amorphous Ga-Zn oxide (Ga:Zn = 2:1), Ga atom (with a share of the trapped electrons; neighbours O at 1.87, 1.90 and 1.93 Å; nearest metal Ga at 2.46 Å; 3.48 Å from the defect) at an O vacancy holding one H (charge -1; as H on metal; the missing O was bonded to 2 Ga and 1 Zn; nearest metals Ga at 1.6 Å, Zn at 1.8 Å, Ga at 3.1 Å, Zn at 3.4 Å and Ga at 3.5 Å) | r2SCAN ΔSCF (remark: not checked against measurements; a learned potential made the glass; metals trap two of the electrons; without the cell's charged background, about 0.2 eV higher per unit of positive charge) | core-electron binding energy shift ΔCEBE of Ga 2p from the Ga mean in the defect-free film -0.70 eV
amorphous In-Ga-Zn oxide (In:Ga:Zn = 2:3:1), Ga atom (with a share of the trapped electrons; neighbours O at 1.91, 1.92 and 1.93 Å; nearest metal Ga at 2.47 Å; 2.02 Å from the defect) at an O vacancy (charge 0; the missing O was bonded to 2 Ga and 1 Zn; nearest metals Ga at 0.9 Å, Ga at 2.0 Å, Zn at 2.2 Å, Zn at 2.9 Å and Ga at 3.2 Å) | HSE06 ΔSCF on r2SCAN geometries (remark: not checked against measurements; a learned potential made the glass; includes a lasting rearrangement of the glass) | core-electron binding energy shift ΔCEBE of Ga 2p from the Ga mean in the defect-free film -0.21 eV
amorphous 3:2:1 indium-gallium-zinc oxide, Ga atom (neighbours O at 1.82, 1.82 and 1.86 Å; H at 1.58 Å; nearest metal In at 2.90 Å; 1.58 Å from the defect) at an O vacancy holding two H (charge 0; as two H on metals; the missing O was bonded to 2 In and 1 Ga; nearest metals Ga at 2.0 Å, In at 2.0 Å, In at 2.2 Å, Ga at 3.2 Å and Ga at 3.4 Å) | r2SCAN ΔSCF (remark: not checked against measurements; a learned potential made the glass) | core-electron binding energy shift ΔCEBE of Ga 2p from the Ga mean in the defect-free film -0.04 eV
amorphous 1:4:1 indium-gallium-zinc oxide, Ga atom (with a share of the trapped electrons; neighbours O at 1.96, 1.96 and 1.96 Å; nearest metal In at 2.67 Å; 1.53 Å from the defect) at an O vacancy with one H 2.0 Å away (charge -1; as H on metal; the missing O was bonded to 1 In and 2 Ga; the metals nearest to the vacant site are Ga at 1.5 Å, In at 1.6 Å, Ga at 2.3 Å, Ga at 3.3 Å and Zn at 3.6 Å) | r2SCAN ΔSCF (remark: not checked against measurements; a learned potential made the glass; metals trap two of the electrons, and in HSE06 such forms are almost never as stable as charge +1; without the cell's charged background, about 0.2 eV higher per unit of positive charge) | core-electron binding energy shift ΔCEBE of Ga 2p from the Ga mean in the defect-free film 0.17 eV
amorphous In-Ga oxide (In:Ga = 1:2), Ga atom (neighbours O at 1.84, 1.90 and 1.94 Å; H at 1.53 Å; nearest metal Ga at 3.02 Å; 1.53 Å from the defect) at an O vacancy holding one H (charge -1; as H on metal; the missing O was bonded to 3 Ga; nearest metals Ga at 1.6 Å, In at 2.2 Å, Ga at 2.3 Å, Ga at 2.9 Å and Ga at 3.4 Å) | HSE06 ΔSCF on r2SCAN geometries (remark: not checked against measurements; a learned potential made the glass; metals trap two of the electrons, and in HSE06 such forms are almost never as stable as charge +1; without the cell's charged background, about 0.2 eV higher per unit of positive charge) | core-electron binding energy shift ΔCEBE of Ga 2p from the Ga mean in the defect-free film -0.37 eV
amorphous In-Ga-Zn oxide (In:Ga:Zn = 1:3:2), Ga atom (with a share of the trapped electrons; neighbours O at 1.88, 1.91, 2.03 and 2.16 Å; nearest metal Ga at 2.44 Å; 1.58 Å from the defect) at an O vacancy (charge 0; the missing O was bonded to 1 In and 2 Ga; nearest metals Ga at 1.6 Å, Ga at 1.8 Å, In at 2.5 Å, Ga at 3.0 Å and Zn at 3.2 Å) | r2SCAN ΔSCF (remark: not checked against measurements; a learned potential made the glass) | core-electron binding energy shift ΔCEBE of Ga 2p from the Ga mean in the defect-free film -0.29 eV
a-SiO2-coated a-InGaZnO4, Ga atom (bonded to 4 O at 1.81 to 1.91 Å; 3.8 Å from the defect's centre; 2.8 Å into the amorphous InGaZnO4 from the interface) at interstitial O (charge +2; 6.2 Å into the amorphous InGaZnO4 from the interface) in a stack | HSE06 ΔSCF (remark: atoms' shifts narrowly missed their lab check; one small model of the interface; includes a wider rearrangement of the stack; an unsure alignment; atoms move off their sites) | Ga 2p binding energy shift relative to the average inside the defect-free amorphous InGaZnO4 0.27 eV
zinc-blende GaP (F-43m), vacancy of Ga next to interstitial H, charge -2, atom: Ga with 4 P at 2.31 to 2.39 Å, 3.8 Å from the defect | PBEsol ΔSCF on r2SCAN geometries (remark: such values missed their lab check, which had only other elements; one k-point can split like atoms by about 0.3 eV) | change in gallium 2p binding energy from its perfect-crystal value -0.72 eV
beta-Ga2O3, In replacing Ga paired with the O self-interstitial, charge -2, on the O site with 3 Ga at 1.84 to 1.94 Å and the Ga site with 6 O at 1.94 to 2.07 Å, atom: Ga with 5 O at 1.88 to 1.94 Å, 1.9 Å from the defect | PBEsol ΔSCF on r2SCAN geometries (remark: such values missed their lab check, which had only other elements) | Ga 2p XPS chemical shift vs. the equivalent site in the defect-free crystal -1.11 eV | Ga 2p XPS chemical shift vs. the mean of all gallium sites in the defect-free crystal -1.05 eV
amorphous gallium-zinc oxide (5:1 Ga:Zn), Ga atom (with a share of the trapped electrons; neighbours O at 1.86 and 1.98 Å; H at 1.63 Å; nearest metal Ga at 2.56 Å; 1.62 Å from the defect) at an O vacancy with one H 2.9 Å away (charge -1; as H on metal; the missing O was bonded to 3 Ga; the metals nearest to the vacant site are Ga at 1.5 Å, Ga at 1.6 Å, Ga at 2.1 Å, Ga at 3.1 Å and Ga at 3.5 Å) | LAK ΔSCF on r2SCAN geometries (remark: not checked against measurements; a learned potential made the glass; metals trap two of the electrons; without the cell's charged background, about 0.2 eV higher per unit of positive charge) | core-electron binding energy shift ΔCEBE of Ga 2p from the Ga mean in the defect-free film -0.62 eV